## Cu2O [Pn-3m]
r²SCAN results
gravimetric heat capacity at constant volume (298 K): 0.430 J/g·K